Relaxed structures from a DFT study of the reaction NbF5* → NbF4* + F* on Si-terminated NbSi2(10-12) precovered with 9.8 H per nm²

They can include metastable forms and reference structures, such as a clean host or a free molecule. Learned potentials proposed many of the starting structures, and made any amorphous part.

A slab (H15Nb27Si60), relaxed in rev-vdW-DF2 with the first 45 atoms held:
102
Lattice="14.3393 0 0 -4.658 10.7008 0 0 0 25" pbc="T T F"
Si 10.837 1.617 6
Si 6.56 2.243 6.037
Si -0.275 5.184 6
Si 9.787 5.81 6.037
Si 2.952 8.751 6
Si -1.325 9.377 6.037
Si 13.782 0.504 6.487
Si 2.67 4.071 6.487
Si 5.897 7.638 6.487
Nb 8.364 0.541 6.881
Si 4.105 1.081 6.863
Nb 11.592 4.108 6.881
Si 7.332 4.648 6.863
Nb 0.479 7.674 6.881
Si 10.559 8.215 6.863
Nb 0.284 2.986 7.313
Nb 3.511 6.553 7.313
Nb 6.738 10.12 7.313
Nb 1.702 0.082 7.744
Nb 4.929 3.648 7.744
Nb 8.156 7.215 7.744
Si 9.119 3.031 7.763
Si -1.993 6.598 7.763
Si 1.234 10.165 7.763
Si 12.238 1.901 8.138
Si 1.126 5.468 8.138
Si 4.353 9.035 8.138
Si 6.803 2.023 8.588
Si 2.526 2.649 8.626
Si 10.03 5.59 8.588
Si 5.753 6.216 8.626
Si -1.082 9.157 8.588
Si 8.981 9.783 8.626
Si 9.748 0.911 9.076
Si -1.364 4.478 9.076
Si 1.863 8.045 9.076
Nb 4.331 0.947 9.47
Si 0.071 1.487 9.451
Nb 7.558 4.514 9.47
Si 3.298 5.054 9.451
Nb 10.785 8.081 9.47
Si 6.525 8.621 9.451
Nb 10.589 3.393 9.901
Nb -0.523 6.96 9.901
Nb 2.704 10.526 9.901
Nb 11.998 0.488 10.336
Si 5.073 3.437 10.324
Nb 0.889 4.034 10.334
Si 8.306 7.005 10.348
Nb 4.099 7.63 10.293
Si -2.787 10.575 10.306
Si 8.183 2.281 10.697
Si 11.458 5.837 10.707
Si 0.334 9.416 10.705
Si 2.746 2.425 11.224
Si 12.832 3.041 11.24
Si 5.949 6.038 11.243
Si 1.714 6.606 11.187
Si 9.204 9.559 11.165
Si 4.955 10.165 11.174
Si 9.013 4.9 11.624
Si -2.105 8.447 11.615
Si 5.721 1.388 11.684
Si 10.335 1.895 12.03
Nb 3.554 4.934 12.043
Nb 0.283 1.339 12.062
Si -0.629 5.403 12.116
Nb 6.786 8.503 12.134
Si 2.528 9.014 12.089
Nb 3.384 0.198 12.434
Nb 6.59 3.837 12.425
Nb 9.835 7.365 12.48
Si 11.993 0.309 12.943
Nb 7.948 0.837 12.902
Si 4.276 7.392 12.911
Nb 0.092 7.952 12.936
Si 1.222 3.692 12.993
Nb 11.216 4.356 12.959
Si -3.544 9.84 13.112
Si 4.137 2.64 13.24
Si 7.498 6.166 13.277
H 7.885 9.462 13.408
Si -2.219 6.733 13.478
Si 8.783 3.202 13.568
Si 1.616 5.981 13.576
Si 0.955 10.35 13.552
H 0.371 0.484 13.781
H 6.779 7.524 13.84
Si 4.879 9.616 13.771
Si 13.014 2.2 13.92
H 8.943 6.495 14.022
H 10.087 8.735 14.044
H -2.188 10.133 14.039
H 8.88 1.667 14.375
H 11.948 3.327 14.363
H 11.934 5.383 14.441
H 0.924 8.919 14.433
H 6.705 0.357 14.484
H 9.881 3.94 14.466
H -1.207 7.481 14.474
H 5.293 9.447 15.216
H 13.422 2.061 15.361
